{"compound": "La2Ni7Al12", "space_group": "P-6", "method": "r2SCAN", "reflectance at a wavelength of 450 nm [%]": 55, "reflectance at a wavelength of 550 nm [%]": 50, "reflectance at a wavelength of 633 nm [%]": 51, "reflectance at a wavelength of 650 nm [%]": 51}
{"compound": "monoclinic Pd2Ag5Au4", "space_group": "P2/m, monoclinic", "method": "r2SCAN", "reflectance at a wavelength of 450 nm [%]": 57, "reflectance at a wavelength of 550 nm [%]": 63, "reflectance at a wavelength of 633 nm [%]": 65, "reflectance at a wavelength of 650 nm [%]": 65}
{"compound": "orthorhombic Y6Cu2Ag", "space_group": "Immm, orthorhombic", "method": "r2SCAN", "reflectance at a wavelength of 450 nm [%]": 53, "reflectance at a wavelength of 550 nm [%]": 54, "reflectance at a wavelength of 633 nm [%]": 59, "reflectance at a wavelength of 650 nm [%]": 59}
{"compound": "Rh5Al2As", "space_group": "Pbam", "method": "r2SCAN", "reflectance at a wavelength of 450 nm [%]": 58, "reflectance at a wavelength of 550 nm [%]": 58, "reflectance at a wavelength of 633 nm [%]": 58, "reflectance at a wavelength of 650 nm [%]": 57}